DFT results

Task: estimate the HSE06+D3(BJ) result for neutral V_{Sb} (site 1 of 5) in triclinic BiSb5Se6Te3 in P1 (30-atom cell).
Answer: calculated widest DOS gap near the Fermi level E_F 0.752 eV and calculated HOMO-LUMO energy gap ΔE_HL 0.000 eV

Q: What does r²SCAN give for a (110) slab of orthorhombic Zr2InAl intermetallic in Pmmm (5.0 Å film)?
A: The workfunction is 4.18 eV.

Q: What does PET-OMat-S (machine-learned potential) give for orthorhombic Ag2GeSSe2 in Cmc21 (remark: without LO-TO splitting)?
A: The highest optical phonon frequency at Γ is 311 cm-1.

Q: What does rVV10 give for a nanosheet of monoclinic tantalum tungsten rhenium sulfide TaWReS6 in Cm (2 layers) (remark: doubtful)?
A: The electron affinity is 4.63 eV.

Q: What does vdW-DF2 give for neutral V_{Sc} (6-fold site) in monoclinic scandium aluminum oxide Sc3AlO6 in C2/m (40-atom cell)?
A: The total spin magnetic moment of the cell is 2.953 μB and the maximum site-projected spin moment is 0.508 μB.

Task: estimate the rev-vdW-DF2 result for neutral Au_{i} in tetragonal Sr2AuBi intermetallic in P4/mmm (32-atom cell, from the pure elements) (remark: doubtful: it includes the strain energy of another functional's geometry).
Answer: ΔE_f -0.26 eV

Task: estimate the r²SCAN result for Ba2Ag4SbAs3 in C222.
Answer: DOS near E_F (about ±0.4 eV) 0.288 states/eV per atom

Task: estimate the GGA-PBEsol result for a (100) slab of tetragonal In3Sn intermetallic in I4/mmm (9.4 Å film).
Answer: surface energy σ 0.51 J m⁻²

Task: estimate the r²SCAN result for a (10-10) slab of hexagonal ruthenium zinc silicide RuZn2Si in P63/mmc (10.3 Å film).
Answer: surface energy σ 1.96 J m⁻²

Q: What does HSE give for a (100) slab of orthorhombic titanium vanadium oxide Ti2VO4 in Fdd2 (4.7 Å film) (remark: doubtful)?
A: The ionization energy is 3.88 eV.

Q: What does r²SCAN give for a neutral Mg interstitial in Mg3La3Ir2Au in P31m (27-atom cell, from the pure elements) (remark: doubtful: it includes the strain energy of another functional's geometry)?
A: The ΔE_f is 2.90 eV.

Q: What does GGA-PBEsol give for a (001) slab of MnP-type platinum silicide (8.9 Å film)?
A: The surface energy σ is 1.73 J m⁻².

Task: estimate the MACE-MPA-0 (machine-learned potential) result for tetragonal Al2AsSb in I-42d.
Answer: compression modulus 61 GPa

Task: estimate the r2SCAN+SOC result for a (110) slab of cubic HfCu2In intermetallic in Fm-3m (6.7 Å film).
Answer: DOS near E_F (about ±0.2 eV) 0.650 states/eV per atom

Q: What does HSE give for a (101) slab of tetragonal MgZr intermetallic in P4/nmm (8.7 Å film)?
A: The DOS near E_F (about ±0.2 eV) is 0.760 states/eV per atom.

Q: What does AM05 give for rhombohedral Mg2SeTe in R-3m?
A: The calculated widest DOS gap near the Fermi level E_F is 0.494 eV and the calculated HOMO-LUMO energy gap ΔE_HL is 0.494 eV.